Computed values

According to r2SCAN, Si at the N position (next to 4 In and 2 Sc) in YSc2In3N6 (space group Pmmm, #47) (1 out of 24) has a ΔE_sub of 5.1 eV.
At the r2SCAN level, Sn at the Ti position (site 1 of 3) in MgTi5N6 (space group C2/m, #12) (1 out of 15) shows a ΔE_sub of 6.4 eV.
At the PBEsol level, Sb at the Rh position in MgRhF6 (space group R-3, #148) (1 out of 4) shows a ΔE_sub of -4.4 eV.
According to HSE06, Si at the Al position in YPd2Al (space group P6_3/mmc, #194) (1 out of 8) has a ΔE_sub of 0.2 eV.
According to AM05, Sn substituting for Si (6-fold site) in HfGe2Si3N8 (space group C2/m) (1 in 6) (remark: doubtful: it includes the strain energy of another functional's geometry) has a ΔE_sub of 3.0 eV.
At the HSE06+D3(BJ) level, Al substituting for Pt in TiPtS4 (space group P-3m1) (1 in 6) (remark: doubtful: it includes the strain energy of another functional's geometry) shows a ΔE_sub of -1.3 eV.
According to MS-PBEl, Se substituting for Te (next to 4 Ba and 2 La) in BaLaTe2 (space group P4/mmm) (1 in 16) (remark: doubtful: it includes the strain energy of another functional's geometry) has a ΔE_sub of -0.6 eV.
At the PET-MAD-S 1.6 (machine-learned potential) level, Al at the B position in Ca2IrB (space group R3m, #160) (1 out of 13) shows a ΔE_sub of -0.6 eV.
At the r²SCAN+rVV10 level, Ti at the Mg position (3-fold site) in hexagonal Mg3BN3 (1 out of 24) (remark: doubtful: the run may have ended in a false, metastable or unconverged electronic or spin state) shows a ΔE_sub of 0.5 eV.
According to r2SCAN, Sn substituting for Al (site 1 of 2) in Ga2AlP3 (space group Pm) (1 in 4) has a ΔE_sub of 2.5 eV.
According to r2SCAN, Re at the Ge position (site 2 of 2) in hexagonal FeGe (space group P6/mmm, #191) (1 out of 18) (remark: doubtful: it includes the strain energy of another functional's geometry) has a ΔE_sub of 1.7 eV.
At the r²SCAN+SOC level, Se substituting for Te in Sc2SbTe (space group P4/mmm) (1 in 8) (remark: doubtful: it includes the strain energy of another functional's geometry) shows a ΔE_sub of -1.0 eV.
According to r2SCAN, Au at the Pt position (12-fold site) in CoPt2 (space group P-62m, #189) (1 out of 18) has a ΔE_sub of 0.6 eV.
At the r2SCAN level, vanadium at the Nb position (site 1 of 3) in Nb3MoAl2C2 (space group P3m1, #156) (1 out of 12) shows a ΔE_sub of 0.2 eV.
At the PBEsol level, Ge at the P position in epsilon-VPO5 (space group Cc, #9) (1 out of 4) shows a ΔE_sub of 4.6 eV.
According to PBEsol, Te at the Se position in Pd2Se3 (space group R-3c, #167) (1 out of 24) has a ΔE_sub of 0.1 eV.
According to r2SCAN, Si at the P position in GaB4P4Sb (space group I-4, #82) (1 out of 16) has a ΔE_sub of 1.6 eV.
According to r2SCAN, Lu at the Y position in Y2RuNi (space group P4/mmm, #123) (1 out of 16) has a ΔE_sub of -0.2 eV.
According to PET-OMat-S (machine-learned potential), Mn at the Mo position (8-fold site) in V4Mo3Co (space group P4/mmm, #123) (1 out of 12) has a ΔE_sub of -0.1 eV.
At the r2SCAN level, F at the O position (site 3 of 4) in Ca3Mn2O7 (space group Cmc2_1, #36) (1 out of 28) (remark: not the ground state) shows a ΔE_sub of -1.3 eV.
At the r2SCAN level, O substituting for N (next to 3 Mg and 3 Mo) in MgZnMo2N4 (space group P-3m1) (1 in 16) shows a ΔE_sub of -1.1 eV.
According to LDA, Te at the Se position (next to 3 Y) in La3Y2Se6 (space group C2/m, #12) (1 out of 18) (remark: doubtful: it includes the strain energy of another functional's geometry) has a ΔE_sub of 0.8 eV.
At the r2SCAN level, Bi at the Ta position (next to 2 Mo, 2 Ta and 4 W) in Ta3W3Mo2 (space group Amm2, #38) (1 out of 12) shows a ΔE_sub of 3.3 eV.
At the HSE06 level, Mn substituting for Mo in MoRh4 (space group C2/m) (1 in 6) shows a ΔE_sub of -0.3 eV.